* Sn3Ge3SeS3Te2 (P1, triclinic), P1 ordering, 50% unlike pairs: PBEsol (remark: doubtful: the cells may differ in a second way, such as a distortion that only some of them made, so their differences needn't come from the stated change) energy relative to the Cm order -0.258 meV/atom
* ordered W0.25Mo0.75 (P2/m, monoclinic): BLYP density of states within about 0.2 eV of the Fermi level 0.625 states/eV per atom, mean Fermi velocity 7.030 10⁵ m/s
* ordered Zn0.5Hg0.5S0.25Te0.75 (P3m1, trigonal): Stillinger-Weber (force field) elastic constant C44 17.73 GPa, Poisson's ratio (Hill average) 0.342, longitudinal speed of sound in a polycrystal 3.322 km/s, transverse speed of sound in a polycrystal 1.629 km/s, elastic Debye temperature 178.0 K
* MnZnCr3AlSe8 (R3m, rhombohedral): HSE06 largest spin moment on one atom 4.435 μB
* W3MoO12 (Cm): PBEsol (remark: doubtful) hole mass (harmonic mean over directions) 1.709 m_e
* TaW4Co4 (I4/mmm, tetragonal), at the lattice parameters of TaW4Mo4: PBEsol transverse speed of sound in a polycrystal 1.909 km/s, elastic Debye temperature 254.2 K
* PbZrS3 (Pm-3m): HSE06 calculated smallest direct gap 1.659 eV, median energy of the optical transitions 3.843 eV
* NbCu7 (Fm-3m): HSE06 (remark: doubtful) bulk modulus 123 GPa
* BaSnTi2O6 (Cm, monoclinic): r2SCAN mean electron mass 0.96 m_e
* HfTaGe (P4/nmm, tetragonal): LDA density of states within about 0.2 eV of the Fermi level 0.363 states/eV per atom
* CdB2O4 (I4/m, tetragonal): TASK mean electron mass 0.68 m_e
* In5AlN3As3 (P3m1, trigonal), at the lattice parameters of In5AlN3P3: MS-B86bl calculated band gap 0.00 eV
* Ag2Tl (Cmcm, orthorhombic): OFR2 energy of formation 0.09 eV/atom
* delafossite YCuO2 (R-3m, rhombohedral), +3% (0001) biaxial strain: B3LYP calculated smallest direct gap 4.474 eV
* ordered Hf0.25Zr0.25Ti0.5N (R3m, rhombohedral), at a pressure of 3 GPa: MACE-MPA-0 (machine-learned potential) volume 10.7 Å³/atom
* Cr3Fe (Cmcm, orthorhombic), -0.8% (001) biaxial strain: PBEsol volume 10.8 Å³/atom